With r2SCAN (on a learned potential's structures, which DFT didn't relax again where its forces were small, with any size correction from that potential's own relaxations), we obtain for zinc cyanamide (space group R-3m, No. 166) (ion: Cu, by: interstitial, directions: 1) (remark: here with no correction for the supercell's size) a copper interstitial migration energy along the most favorable pathway of 0.615 eV.

With r2SCAN+rVV10, we obtain for TlAsSe3 (space group R3m, No. 160) a volume of 24.7 Å³/atom.

With DFT-r2SCAN, we obtain for LaRh5P2 (space group Immm, No. 71) a volume of 15.7 Å³/atom.

Calculations on Hf6P2N (space group C2/m) with DFT-r2SCAN yield an enthalpy of formation of -1.18 eV per atom.

With OFR2, we obtain for Fe5Co2 (space group R-3m, No. 166) a crystal density of 8.44 g/cm³ and a total DOS at the Fermi energy of 0.39 per eV per atom.

With r2SCAN+rVV10, we obtain for Gd5N (space group C2/m) a crystal density of 7.90 g/cm³, a decomposition energy (negative if stable) of 53 meV atom⁻¹, a cohesive energy of the solid of 4.94 eV per atom and a total DOS at the Fermi energy of 0.64 per eV per atom.

Calculations on Sr4Mg3Ga5 (space group P63/mmc, No. 194) with r2SCAN+rVV10 yield a bulk modulus B of 38 GPa.

Calculations on a neutral Rh vacancy in skutterudite Rh2Ge3S3 with DFT-r2SCAN (remark: unsure) yield a vacancy-induced change in total magnetic moment of 0.00 μB.